{"formula": "indium gallium zinc oxide (InGaZnO4)", "sg": "#10", "case": "pair made of antisite Ga on the Zn sublattice and a Zn-site vacancy, Ga and Zn ordered in rows, charge 0, spin 1/2, about Cs symmetry, nucleus: O with 1 Zn at 2.02 Å and 3 In at 2.15 to 2.19 Å, 2.71 Å from the atom with the most spin", "xc": "HSE06", "remark": "this charge is never the stable one", "¹⁷O hyperfine coupling (Axx + Ayy + Azz)/3 [MHz]": -3.84, "¹⁷O dipolar hyperfine coupling T (A∥ = a_iso + 2T) [MHz]": -10.7, "Voronoi spin population of the atom [electrons]": 0.057, "atomic s spin population ρs (PAW sphere) [electrons]": 0.001, "l = 1 component of the spin population in the atom's PAW sphere [electrons]": 0.054}
{"formula": "amorphous SiO2 with 4.1 OH per nm²", "case": "reaction OH* + aniline → NHPh* + H2O (surface group's replacement), 1.45 nm² cell", "xc": "RPBE//r²SCAN+rVV10", "remark": "not checked against measurements; a higher saddle may lie on the way; one patch of a glass that a learned potential made", "energy barrier measured from the adsorbed state [eV]": 1.45, "ETS relative to separated reactants [eV]": 1.60, "reverse barrier height with respect to the products in their adsorbed state [eV]": 1.03, "ΔE‡_overall, largest rise from any state to a subsequent one, desorption step included [eV]": 1.60}